Simulation summary

We ran r²SCAN on tetragonal Hf2Ge (I4/mcm) (+1.5% uniaxial strain parallel to [110]) and found that its volume is 19.3 Å³/atom.
When rhombohedral Zn7CdTe8 (R3m) is calculated with r²SCAN, the formation energy is -0.56 eV/atom.
When CoAu3Ni3 (Imm2) is calculated with GGA-PBEsol, the theoretical band gap is 0.00 eV.
We ran r²SCAN on a 2D sheet of GaIn3Te4 and found that its electron effective mass is 0.20 m_e.